With DFT-r2SCAN, we obtain for an O atom (bonded to 1 Ga and 2 Zn; 3.70 Å from the defect) at an O vacancy (charge 0; the missing O was bonded to 1 In and 2 Ga; nearest metals Ga at 1.5 Å, In at 1.9 Å, Ga at 2.7 Å, Zn at 3.2 Å and Zn at 3.3 Å) in low-density a-InGaZnO4 (ρ = 4.75 g/cm³) (remark: such values missed their lab check; a learned potential made the glass) a quadrupole coupling C_Q of ¹⁷O of 4.80 MHz and a field-gradient asymmetry η of 0.04.